First-principles data

r²SCAN+rVV10 run on C18H5F5 in P-1, triclinic finished: hole mass (at 15° from [1−10]) = 13 m_e, hole mass (at 27° from [110]) = 29 m_e
r2SCAN run on PtSc2S in Cmcm, orthorhombic finished: states at the Fermi level = 0.51 per eV per atom
r2SCAN run on Ni2Sb3Te in Pm, monoclinic finished: plasma frequency = 4.28 eV, rms Fermi velocity = 5.99 ×10⁵ m/s, resistivity times mean free path = 16.9 ×10⁻¹⁶ Ω m², lowest plasma frequency = 3.96 eV, highest plasma frequency = 4.57 eV, resistivity times mean free path along best axis = 14.9 ×10⁻¹⁶ Ω m²
r²SCAN+U run on K2CeGe2O6 in C2/m finished: field gradient Vzz (Ge) = -2.67 ×10²¹ V/m², field gradient's asymmetry (Ge) = 0.27, quadrupole coupling size (Ge) = 12.7 MHz, highest NQR line (Ge) = 2.10 MHz
r2SCAN run on IrV3Hf2 in R-3m, rhombohedral finished: colour CIELAB (L*) = 84, colour CIELAB (a*) = 0.00, colour CIELAB (b*) = 6, colour CIELAB (C*) = 6
r²SCAN+rVV10 run on Ba5Sb2P in C2/c, monoclinic finished: field gradient Vzz (Sb) = 2.96 ×10²¹ V/m², field gradient's asymmetry (Sb) = 0.93, quadrupole coupling size (Sb) = 38.8 MHz, highest NQR line (Sb) = 10.4 MHz, field gradient Vzz (P) = 2.00 ×10²¹ V/m², field gradient's asymmetry (P) = 0.65
r2SCAN run on LiK2AsBr6 in R-3, rhombohedral finished: r2SCAN gap without the coupling = 2.83 eV
r2SCAN run on AlTaCo2 in P4/mmm, tetragonal finished: mean interband ε2 from 800 to 2500 nm = 17
r²SCAN+U run on HgCuK2F6 in I4/m, tetragonal finished: magnetic moment = 0.00 μB per atom
r2SCAN run on Ir3W2V in Pmmm, orthorhombic finished: unscreened plasma energy of free electrons = 6.60 eV, least unscreened plasma energy over polarisations = 6.31 eV, sunlight absorbed by an opaque piece = 38 %, daylight through a 10 nm film = 13 %, width of hyperbolic range = 0.00 eV, mean interband ε2 from 800 to 2500 nm = 23
r2SCAN run on Sc4SbS3 in P63/mmc finished: electrons per atom (filled shells, Sc 3d) = 2.0, band centre from the Fermi level (filled shells, Sc 3d) = -3.14 eV, electrons per atom (filled shells, Sb 5s) = 1.6, band centre from the Fermi level (filled shells, Sb 5s) = -9.63 eV, electrons per atom (filled shells, Sb 5p) = 3.9, band centre from the Fermi level (filled shells, Sb 5p) = -2.74 eV
r2SCAN run on Al8Mg3Ca in P3m1, trigonal finished: colour CIELAB (L*) = 91, colour CIELAB (a*) = 1, colour CIELAB (b*) = 0.00, colour CIELAB (C*) = 1
r2SCAN run on Sn5Co2Y4 in C2/m, monoclinic finished: nearest neighbours (Co–Sn) = 2.58 Å, nearest neighbours (Y–Co) = 3.05 Å, nearest neighbours (Y–Sn) = 3.13 Å
r²SCAN+rVV10 run on Bi8Pt3Co in P2/m, monoclinic finished: states at the Fermi level per eV per atom of its element (Co 3d) = 0.49, states at the Fermi level per eV per atom of its element (Pt 5d) = 0.16, states at the Fermi level per eV per atom of its element (Bi 6s) = 0.033, states at the Fermi level per eV per atom of its element (Bi 6p) = 0.29
r2SCAN run on HfSc2S4 in Cmmm, orthorhombic finished: plasma frequency = 4.19 eV, rms Fermi velocity = 5.62 ×10⁵ m/s, resistivity times mean free path = 16.7 ×10⁻¹⁶ Ω m², lowest plasma frequency = 3.86 eV, highest plasma frequency = 4.64 eV, resistivity times mean free path along best axis = 14.2 ×10⁻¹⁶ Ω m²
r2SCAN run on Rh2YGe2 in I4/mmm, tetragonal finished: resistivity times mean free path along worst axis = 20.8 ×10⁻¹⁶ Ω m²